{"formula": "iridium", "sg": "Fm-3m", "case": "random distribution of interstitial boron, 2.9 per 100 lattice sites", "xc": "PBEsol", "typical nearest-neighbor distance d(B–B) [Å]": 4.97, "typical distance d(B–Ir) to the closest Ir atom [Å]": 2.05, "typical nearest-neighbor distance d(Ir–Ir) [Å]": 2.65}
{"formula": "ruthenium metal", "sg": "P63/mmc", "case": "random distribution of interstitial boron, 3.1 per 100 lattice sites", "xc": "PBEsol", "typical nearest-neighbor distance d(B–B) [Å]": 5.07, "typical distance d(B–Ru) to the closest Ru atom [Å]": 2.01, "typical nearest-neighbor distance d(Ru–Ru) [Å]": 2.60}